Calculated properties

Within DFT (r2SCAN), Ru2YGe2 (I4/mmm, tetragonal) (r²SCAN geometry) is found to have a ballistic conductance per unit area across the (001) plane of 0.609 ×10¹⁵ S/m², a ballistic conductance per unit area across the (100) plane of 0.433 ×10¹⁵ S/m², a ballistic conductance per unit area across the (110) plane of 0.421 ×10¹⁵ S/m², a ballistic conductance per unit area across the (101) plane of 0.470 ×10¹⁵ S/m² and a ballistic conductance per unit area across the (111) plane of 0.427 ×10¹⁵ S/m².